First-principles data

SrPd2Zn4 (space group P42/mnm) was studied in r2SCAN, where its shear modulus equals 29.0 GPa, its tensile modulus equals 78.4 GPa, its ν equals 0.35, its calculated density equals 7.57 g/cm3, its K equals 87.7 GPa and its universal anisotropy index (5G_V/G_R + K_V/K_R − 6) equals 0.63.
Within r2SCAN, Al7AuCa2 (space group P4mm, No. 99) is found to have a shear modulus of 44.6 GPa, a tensile modulus of 111 GPa, a ν of 0.24, a calculated density of 3.78 g/cm3, a K of 70.6 GPa and a universal anisotropy index (5G_V/G_R + K_V/K_R − 6) of 0.21.
BGe3Mn5 (space group P63/mcm, No. 193) was studied in r2SCAN, where its shear modulus equals 86.0 GPa, its tensile modulus equals 213 GPa, its ν equals 0.24, its calculated density equals 7.49 g/cm3, its K equals 136 GPa and its universal anisotropy index (5G_V/G_R + K_V/K_R − 6) equals 0.09.
Within r2SCAN, B5Y2 (space group P21/c, No. 14) is found to have a shear modulus of 103 GPa, a tensile modulus of 244 GPa, a ν of 0.19, a calculated density of 4.41 g/cm3, a K of 129 GPa and a universal anisotropy index (5G_V/G_R + K_V/K_R − 6) of 1.1.
Rb4Ag3F10 (space group I4/mmm) was studied in r2SCAN, where its shear modulus equals 17.0 GPa, its tensile modulus equals 46.1 GPa, its ν equals 0.35, its calculated density equals 4.80 g/cm3, its K equals 52.3 GPa and its universal anisotropy index (5G_V/G_R + K_V/K_R − 6) equals 0.36.
Within r2SCAN, Cr4GaSe8Zn (space group F-43m, No. 216) is found to have a shear modulus of 30.6 GPa, a tensile modulus of 80.1 GPa, a ν of 0.31, a calculated density of 5.43 g/cm3, a K of 69.4 GPa and a universal anisotropy index (5G_V/G_R + K_V/K_R − 6) of 0.63.
Within r2SCAN, B6Mn2Y (space group Immm, No. 71) is found to have a shear modulus of 179 GPa, a tensile modulus of 416 GPa, a ν of 0.16, a calculated density of 5.34 g/cm3, a K of 205 GPa and a universal anisotropy index (5G_V/G_R + K_V/K_R − 6) of 0.22.
Be17Hf2 (space group R-3m, No. 166) was studied in r2SCAN, where its shear modulus equals 157 GPa, its tensile modulus equals 338 GPa, its ν equals 0.08, its calculated density equals 4.83 g/cm3, its K equals 134 GPa and its universal anisotropy index (5G_V/G_R + K_V/K_R − 6) equals 0.01. In the lab, it shows a density of 4.78 g/cm³ (rhombohedral, X-ray density).
Au4Er (space group I4/m, No. 87) was studied in r2SCAN, where its shear modulus equals 33.6 GPa, its tensile modulus equals 92.8 GPa, its ν equals 0.38, its calculated density equals 16.9 g/cm3, its K equals 132 GPa and its universal anisotropy index (5G_V/G_R + K_V/K_R − 6) equals 1.3.
Within r2SCAN, Ca2Mg4Sr3 (space group P-3m1, No. 164) is found to have a shear modulus of 9.4 GPa, a tensile modulus of 24.4 GPa, a ν of 0.30, a calculated density of 2.23 g/cm3, a K of 20.5 GPa and a universal anisotropy index (5G_V/G_R + K_V/K_R − 6) of 3.3.
Within r2SCAN+rVV10, As3Ba2Ta (space group Cmcm, No. 63) is found to have a shear modulus of 25.9 GPa, a tensile modulus of 66.8 GPa, a ν of 0.29, a calculated density of 6.67 g/cm3, a K of 52.0 GPa and a universal anisotropy index (5G_V/G_R + K_V/K_R − 6) of 1.2.
ScCoGa (space group P-62m) was studied in r2SCAN, where its shear modulus equals 47.1 GPa, its tensile modulus equals 123 GPa, its ν equals 0.31, its calculated density equals 6.23 g/cm3, its K equals 107 GPa and its universal anisotropy index (5G_V/G_R + K_V/K_R − 6) equals 0.61.
C6H3KN2O4 (space group Cc, No. 9) was studied in r2SCAN+rVV10, where its shear modulus equals 12.2 GPa, its tensile modulus equals 32.4 GPa, its ν equals 0.33, its calculated density equals 1.92 g/cm3, its K equals 21.0 GPa and its universal anisotropy index (5G_V/G_R + K_V/K_R − 6) equals 33.
CoIrPtTa (space group Pmmm, No. 47) was studied in r2SCAN, where its shear modulus equals 152 GPa, its tensile modulus equals 384 GPa, its ν equals 0.27, its calculated density equals 18.2 g/cm3, its K equals 275 GPa and its universal anisotropy index (5G_V/G_R + K_V/K_R − 6) equals 0.37.
Within r2SCAN+U, F6K3Mn (space group P21/c, No. 14) is found to have a shear modulus of 9.3 GPa, a tensile modulus of 25.8 GPa, a ν of 0.39, a calculated density of 2.88 g/cm3, a K of 39.5 GPa and a universal anisotropy index (5G_V/G_R + K_V/K_R − 6) of 5.0.
Within r2SCAN, S4Sc3Y (space group Cmmm, No. 65) is found to have a shear modulus of 56.3 GPa, a tensile modulus of 143 GPa, a ν of 0.27, a calculated density of 3.94 g/cm3, a K of 104 GPa and a universal anisotropy index (5G_V/G_R + K_V/K_R − 6) of 1.7.
Ca2MnAs2 (space group Ibam) was studied in r2SCAN, where its shear modulus equals 27.1 GPa, its tensile modulus equals 69.7 GPa, its ν equals 0.29, its calculated density equals 3.94 g/cm3, its K equals 53.9 GPa and its universal anisotropy index (5G_V/G_R + K_V/K_R − 6) equals 1.3.
Within r2SCAN, Ag2AuCa3 (space group Cmmm, No. 65) is found to have a shear modulus of 16.6 GPa, a tensile modulus of 44.2 GPa, a ν of 0.33, a calculated density of 6.02 g/cm3, a K of 44.3 GPa and a universal anisotropy index (5G_V/G_R + K_V/K_R − 6) of 0.28.
HfZr2Pd9 (space group P4/mmm) was studied in r2SCAN, where its shear modulus equals 81.9 GPa, its tensile modulus equals 215 GPa, its ν equals 0.31, its calculated density equals 11.5 g/cm3, its K equals 190 GPa and its universal anisotropy index (5G_V/G_R + K_V/K_R − 6) equals 0.26.
zirconium(III) bromide (ZrBr3) (space group P63/mcm, No. 193) was studied in r2SCAN+rVV10, where its shear modulus equals 11.2 GPa, its tensile modulus equals 27.3 GPa, its ν equals 0.22, its calculated density equals 4.49 g/cm3, its K equals 14.0 GPa and its universal anisotropy index (5G_V/G_R + K_V/K_R − 6) equals 2.1. As measured, it has a density of 4.52 g/cm³ (hexagonal).
Within r2SCAN, barium selenite (BaSeO3) (space group P21/m, No. 11) is found to have a shear modulus of 26.6 GPa, a tensile modulus of 67.8 GPa, a ν of 0.28, a calculated density of 5.02 g/cm3, a K of 48.3 GPa and a universal anisotropy index (5G_V/G_R + K_V/K_R − 6) of 0.64.
Ba4Pd (space group I4/mmm, No. 139) was studied in r2SCAN+rVV10, where its shear modulus equals 7.9 GPa, its tensile modulus equals 19.3 GPa, its ν equals 0.23, its calculated density equals 4.10 g/cm3, its K equals 11.2 GPa and its universal anisotropy index (5G_V/G_R + K_V/K_R − 6) equals 0.29.
Within r2SCAN, BCa2Pt6Si (space group R-3m, No. 166) is found to have a shear modulus of 54.7 GPa, a tensile modulus of 147 GPa, a ν of 0.35, a calculated density of 12.4 g/cm3, a K of 160 GPa and a universal anisotropy index (5G_V/G_R + K_V/K_R − 6) of 0.82.
In2Mg4Sn3 (space group P-1, No. 2) was studied in r2SCAN, where its shear modulus equals 14.1 GPa, its tensile modulus equals 38.5 GPa, its ν equals 0.37, its calculated density equals 5.31 g/cm3, its K equals 48.0 GPa and its universal anisotropy index (5G_V/G_R + K_V/K_R − 6) equals 0.41.